Q: What does rev-vdW-DF2 give for the loss of one H atom from adsorbed BH$_3$ to the Rh(211) surface, leaving BH$_2$* and H*, at a chlorine precoverage of 5.6 atoms per nm² (1.07 nm² cell) (remark: this method missed its lab check on clean surfaces' barriers)?
A: The activation barrier from the adsorbed reactant is 0.12 eV, the reverse activation barrier from the separately adsorbed products is 0.51 eV and the energy of the transition state less that on the clean surface, both relative to the gas is 0.70 eV.

Q: What does optB88-vdW//rev-vdW-DF2 give for the surface reaction (CH3)2NNH2(ads) → N(CH3)2(ads) + NH2(ads) on PF3-covered Ru(0001) (2.9 PF3 per nm²) (surface cell area 1.02 nm²) (remark: the same calculation in rev-vdW-DF2 missed its lab check on clean surfaces' barriers)?
A: The activation barrier from the adsorbed reactant is 0.43 eV and the energy of the transition state less that on the clean surface, both relative to the gas is -0.29 eV.

Task: estimate the optB88-vdW//rev-vdW-DF2 result for the reaction IrCp(CO)2* → Ir(cyclo[CCHCHCHCH])(CO)2* + H* on Ir(111) precovered with 1.9 (Cp) per nm² (1.61 nm² cell) (remark: the same calculation in rev-vdW-DF2 missed its lab check on clean surfaces' barriers; an adsorbate's ring lies on the surface, and has nearly left its metal; the layer has a lower arrangement that the search missed).
Answer: activation barrier from the adsorbed reactant 0.69 eV

Task: estimate the RPBE//rev-vdW-DF2 result for SiH$_3$Cl* → SiH$_2$Cl* + H* on the Ni-terminated (100) surface of δ-Ni$_2$Si (b < a < c setting) with 2.9 PF$_3$/nm² preadsorbed (1.05 nm² cell) (remark: an adsorbed state may be short-lived; it may split as it lands).
Answer: activation barrier from the adsorbed reactant 0.00 eV

Task: estimate the rev-vdW-DF2 result for the reaction Co(iPr-dad)2* → Co(iPr-dad)* + iPr-dad* on Si-terminated CoSi2(111) precovered with 5.4 Cl per nm² (1.49 nm² cell, iPr-dad: 1,4-diisopropyl-1,4-diazabutadiene) (remark: this method missed its lab check on clean surfaces' barriers; DFT didn't follow the whole path).
Answer: activation barrier from the adsorbed reactant 1.96 eV and energy of the transition state relative to the gas-phase reactant -0.11 eV

Q: What does optB88-vdW//rev-vdW-DF2 give for the loss of one H atom from adsorbed SiH$_4$ to the Mo(321) surface, leaving SiH$_3$* and H*, at a silicon precoverage of 5.4 atoms per nm² (1.11 nm² cell) (remark: the same calculation in rev-vdW-DF2 missed its lab check on clean surfaces' barriers; an adsorbed state may be short-lived; it may split as it lands)?
A: The activation barrier from the adsorbed reactant is 0.01 eV.

Task: estimate the RPBE//rev-vdW-DF2 result for the reaction Al(EtCp)(CH3)* → Al(EtCp)* + CH3* on Al-terminated NiAl(100) (remark: an adsorbate's ring lies on the surface, and has nearly left its metal).
Answer: activation barrier from the adsorbed reactant 0.88 eV